Simulation summary

At the PBEsol level, Fe₃Co₂Ni (space group Cmmm, orthorhombic) (+3% axial strain in the [100] direction) shows a DOS near E_F (about ±0.2 eV) of 1.074 states/eV per atom, a DOS spin polarization near E_F of -74.28 %, a largest atomic spin magnetic moment of 2.682 μB, a strain energy per atom of 3.117 meV atom⁻¹ and a stress along the uniaxial loading direction (positive for tension) of 1.815 GPa.
At the PBE level, TaTi₂PdSi₄ (space group Pmmm, orthorhombic) shows a DOS near E_F (about ±0.2 eV) of 0.690 states/eV per atom.
According to PBE+D3(BJ), ordered Zr₀.₅Ti₀.₅Se₂ (space group P2/m, monoclinic) (-2.4% (100) biaxial strain) (remark: doubtful) has a DOS near E_F (about ±0.2 eV) of 0.250 states/eV per atom.
According to PBE+D3(BJ), Si₃C (space group R3m, rhombohedral) has a DOS near E_F (about ±0.2 eV) of 0.185 states/eV per atom and an average v_F of 6.412 10⁵ m/s.
At the PBEsol+D3(BJ) level, InSb (space group C2/m) shows a DOS near E_F (about ±0.2 eV) of 0.514 states/eV per atom and an average v_F of 11.52 10⁵ m/s.
According to PBE, NiPd3 (space group Pm-3m) has a DOS near E_F (about ±0.2 eV) of 1.811 states/eV per atom, an average v_F of 2.525 10⁵ m/s, a DOS spin polarization near E_F of -55.34 %, a Voigt–Reuss–Hill shear modulus of 56.52 GPa, a Young's modulus (Voigt–Reuss–Hill average) of 152.6 GPa and an elastic stiffness constant C11 of 214.8 GPa.
According to LDA, NbVC (space group P4/nmm, tetragonal) has a DOS near E_F (about ±0.2 eV) of 0.454 states/eV per atom.
According to revPBE, ordered Au₃Sn₀.₅Ge₀.₅ (space group Pmm2, orthorhombic) has a DOS near E_F (about ±0.2 eV) of 0.285 states/eV per atom.
At the PBE level, CaZn₂Sb₂ (space group P-3m1, trigonal) (under an applied pressure of 6 GPa) (remark: doubtful) shows a DOS near E_F (about ±0.2 eV) of 0.044 states/eV per atom.
According to optB88-vdW, Hf₂CSi (space group R-3m, rhombohedral) (under an applied pressure of 8 GPa) has a DOS near E_F (about ±0.2 eV) of 0.318 states/eV per atom.
At the LDA (VWN) level, Sr2NbAuO6 (space group Fm-3m) shows a DOS near E_F (about ±0.2 eV) of 0.273 states/eV per atom.
At the PBEsol level, CuIn₂ (space group P-3m1, trigonal) (under an applied pressure of 2 GPa) shows a DOS near E_F (about ±0.2 eV) of 0.321 states/eV per atom and an average v_F of 11.23 10⁵ m/s.